Computed values

Formula & System & Method & Remark & Result \\
\hline
surface reaction Si$_{2}$H$_{6}$(ads) + F(ads) → SiH$_{3}$SiH$_{2}$(ads) + HF(ads) on Si-terminated hexagonal MoSi$_{2}$(10-11) & - & optB88-vdW//rev-vdW-DF2 & not checked against measurements; a bond is so stretched that an adsorbate may be little more than its pieces & reaction energy (each species adsorbed separately) 0.59 eV \\
bare Cu(111) & reaction Ru(EtCp)2 → Ru(EtCp)* + EtCp* (Ru(EtCp)2 = bis(ethylcyclopentadienyl)ruthenium) at a full inhibitor layer of acetic acid (bound by AcOH → C2H3O2* + ½ H2; 6.7 per nm²), less one molecule per cell,, 1.48 nm² cell & rev-vdW-DF2//r2SCAN+rVV10 & not checked against measurements; a product has no bond to the surface, and might desorb; the inhibitors move aside, over an unknown barrier & reaction energy (from the separated reactants to the adsorbed products) 1.94 eV \\
α-cristobalite SiO2(101) with 4.9 single silanols per nm² & reaction O-Zr(C5H5)(NMe2)2* + O3 → O-Zr(NMe2)2(C5H5O3)* (oxidant's insertion; following O-H* + ZrCp(NMe2)3 → O-Zr(C5H5)(NMe2)2* + HNMe2; the grafted Zr is bonded to one O of the surface), 1.63 nm² cell & r2SCAN+rVV10 & not checked against measurements & reaction energy (from the separated reactants to the product) -0.88 eV \\
wurtzite CoO(0001) with 5.7 bridging OH per nm² (a model of cobalt's native oxide) & reaction O-H* + HfCl4 → O-HfCl3* + HCl at a full inhibitor layer of acetic acid (bound by AcOH + OH* → C2H3O2* + H2O; 5.7 per nm²), less one molecule per cell,, 1.40 nm² cell & rev-vdW-DF2//r2SCAN+rVV10 & not checked against measurements; this method nearly closes the oxide's gap & reaction energy (from the separated reactants to the separated products) -0.31 eV \\
CH$_{3}$NCH$_{2}$* → CH$_{3}$NCH* + H* on Co/Si-terminated CoSi(100) & - & RPBE//rev-vdW-DF2 & not checked against measurements & reaction energy (each species adsorbed separately) 0.17 eV \\
amorphous Al2O3 with 7.2 OH per nm² & reaction O-[C4H12NSi]* + Mo(NtBu)2(NMe2)2 → O-Mo(NtBu)2(NMe2)* + [C4H12NSi]NMe2 (Mo(NtBu)2(NMe2)2 = bis(tert-butylimido)bis(dimethylamido)molybdenum) at a full inhibitor layer of bis(dimethylamino)dimethylsilane (bound by SiMe2(NMe2)2 + H* → SiC4H12N* + C2H7N; 1.8 per nm²), 1.11 nm² cell & r2SCAN+rVV10 & not checked against measurements; one patch of a glass that a learned potential made; the slab has a lower form & reaction energy (from the separated reactants to the adsorbed products) 2.70 eV \\
the reaction B2* → 2 B* on Ir(211) & - & optB88-vdW//rev-vdW-DF2 & not checked against measurements & reaction energy (each species adsorbed separately) -1.07 eV \\
reaction Ni(iPr-amd)* → Ni(CH3CH(CH3)NC(CH2)NCH(CH3)CH3)* + H* on Si-terminated NiSi2(111) & iPr-amd: N,N'-diisopropylacetamidinate & r2SCAN+rVV10//rev-vdW-DF2 & this method puts whole depositions too far uphill & reaction energy (each species adsorbed separately) 0.73 eV \\